Computed values

Compound; System; Functional; Remark; Thermodynamic transition level ε(+4/+3) relative to the valence band maximum of amorphous In2O3 [eV]
Sn substituting for In, with H added, near the a-HfO2/a-In2O3 interface; 3.0 Å from interface 1 on the amorphous In2O3 side; HISS; "one site in one model; a metastable level in HSE06; the glass itself may hold the carrier; includes a wider rearrangement of the stack; the same calculation in HSE06 missed its lab check"; 2.49